Simulation summary

Task: estimate the SevenNet-l3i5 (machine-learned potential) result for Ti<sub>3</sub>Pt<sub>2</sub>PdZn<sub>2</sub>Al in Amm2.
Answer: volume 15.4 Å³ per atom

Task: estimate the LDA result for Rb<sub>2</sub>LiTeH in P4/mmm.
Answer: hole mass (harmonic mean over directions) 0.498 m_e